First-principles data

* MnMo2B2(2 1 1) (space group P4/mbm): r2SCAN meta-GGA WF 4.4 eV
* Ti2Si2O7 (space group C2/m): r2SCAN+rVV10, with HSE06's ε∞ static dielectric constant κ 9
* ZnNdKTe3 (space group Cmcm): r2SCAN meta-GGA (remark: 4f moments left out) net magnetic moment μ 0.0 μ_B/atom
* Sc6GeSe5 (space group Pmmm): r2SCAN meta-GGA net magnetic moment μ 0.0 μ_B/atom